Calculated properties

CaPdCd (Pnma), (010) face, film 8.6 angstroms in thickness by optB88-vdW (remark: doubtful: it includes the strain energy of another functional's geometry) -> surface energy γ 1.00 J m⁻²
PbMn2Cl6 (P-31m), (11-20) surface, 9.7 Å film by DFT (LDA) (remark: doubtful: it includes the strain energy of another functional's geometry) -> surface energy γ 0.34 J m⁻²
Ti5Ru4Cu (P4/m), (110) face, film 14.4 angstroms in thickness by HISS (remark: doubtful: it includes the strain energy of another functional's geometry) -> surface energy γ 3.19 J m⁻²
IrTe5 (C2/m), (010) face, film 6.1 angstroms in thickness by DFT-r2SCAN -> surface energy γ 0.49 J m⁻²
YAsO (Imm2), (100) surface, 7.8 Å film by DFT-HSE06 (remark: doubtful: it includes the strain energy of another functional's geometry) -> surface energy γ 0.79 J m⁻²
Sc2NiAl (P4/mmm), (110) surface, 9.1 Å film by DFT-r2SCAN -> surface energy γ 1.46 J m⁻²
Ti2TaW2Mo4 (C2/m), (001) face, film 13.4 angstroms in thickness by DFT-r2SCAN -> surface energy γ 2.69 J m⁻²
InSn (I41/amd), (110) face, film 6.9 angstroms in thickness by DFT-PBEsol -> surface energy γ 0.42 J m⁻²
La5Ag3 (P4/mmm), (110) face, film 10.6 angstroms in thickness by HSEsol (remark: doubtful: it includes the strain energy of another functional's geometry) -> surface energy γ 0.82 J m⁻²
MoAl2 (Cmcm), (001) face, film 9.2 angstroms in thickness by DFT (LDA) (remark: doubtful: it includes the strain energy of another functional's geometry) -> surface energy γ 2.49 J m⁻²
Hf5Ru4Ni (P4/mmm), (101) face, film 12.5 angstroms in thickness by DFT-PBEsol (remark: doubtful: the cells may differ in a second way, such as a distortion that only some of them made, so their differences needn't come from the stated change) -> surface energy γ 2.89 J m⁻²
Ni5Cu (P4/mmm), (110) surface, 3.5 Å film by PBEsol+SOC (remark: doubtful: it includes the strain energy of another functional's geometry) -> surface energy γ 2.46 J m⁻²
Sc4TiSb5 (I4/mmm), (001) face, film 14.4 angstroms in thickness by DFT-r2SCAN -> surface energy γ 0.56 J m⁻²
KAg3Te2 (C2/m), (100) surface, 15.7 Å film by PET-MAD-S 1.6+D3(BJ) (machine-learned potential) -> surface energy γ 0.61 J m⁻²
Y3RhGa3Sn2 (P-62m), (10-10) face, film 18.6 angstroms in thickness by PET-MAD-S 1.6 (machine-learned potential) -> surface energy γ 1.01 J m⁻²
Rb4OBr2 (I4/mmm), (100) face, film 8.1 angstroms in thickness by SevenNet-0 (machine-learned potential) -> surface energy γ 0.15 J m⁻²
V8Mo (I4/mmm), (101) face, film 8.5 angstroms in thickness by DFT-PBEsol -> surface energy γ 2.91 J m⁻²
ZrAg5 (P4/mmm), (110) face, film 6.2 angstroms in thickness by DFT-PBEsol -> surface energy γ 1.29 J m⁻²
TiCoNiCu (P4mm), (110) face, film 6.3 angstroms in thickness by EAM (force field) -> surface energy γ 1.67 J m⁻²
Ti2NbSb (P4/mmm), (110) face, film 7.3 angstroms in thickness by DFT-HSE06 (remark: doubtful: it includes the strain energy of another functional's geometry) -> surface energy γ 1.59 J m⁻²
FrAt (Pm-3m), (110) surface, 16.5 Å film by LAK (remark: doubtful: it includes the strain energy of another functional's geometry) -> surface energy γ 0.16 J m⁻²
ZrS2 (Fd-3m), (001) face, film 5.1 angstroms in thickness by MS-B86bl (remark: doubtful: it includes the strain energy of another functional's geometry) -> surface energy γ 0.38 J m⁻²
La2SbO2 (I4/mmm), (101) face, film 3.8 angstroms in thickness by r2SCAN+SOC (remark: doubtful: it includes the strain energy of another functional's geometry) -> surface energy γ 0.79 J m⁻²
Ti2BN (Cmcm), (100) face, film 4.7 angstroms in thickness by SevenNet-l3i5 (machine-learned potential) -> surface energy γ 2.80 J m⁻²
TaCoCuAl (F-43m), (110) face, film 8.4 angstroms in thickness by r2SCAN+rVV10 -> surface energy γ 2.57 J m⁻²
Li2TlCl3 (Immm), (010) face, film 7.7 angstroms in thickness by PET-OMat-S (machine-learned potential) -> surface energy γ 0.12 J m⁻²
LiLuTe2 (R-3m), (11-20) surface, 10.5 Å film by PET-OMat-S+D3(BJ) (machine-learned potential) -> surface energy γ 0.85 J m⁻²
Cu2GeO3 (Cc), (010) face, film 15.9 angstroms in thickness by MACE-MPA-0 (machine-learned potential) -> surface energy γ 0.59 J m⁻²
Zr4NS (I41md), (100) face, film 7.9 angstroms in thickness by HISS (remark: doubtful: it includes the strain energy of another functional's geometry) -> surface energy γ 1.70 J m⁻²
Rb2WF4Cl2 (C2/m), (010) surface, 9.2 Å film by r2SCAN+SOC (remark: doubtful: it includes the strain energy of another functional's geometry) -> surface energy γ 0.34 J m⁻²
InGa4P4As (R3m), (11-20) face, film 5.9 angstroms in thickness by DFT-HSE06 -> surface energy γ 0.79 J m⁻²
BaC2 (C2/c), (010) surface, 4.7 Å film by r2SCAN+rVV10+SOC -> surface energy γ 0.72 J m⁻²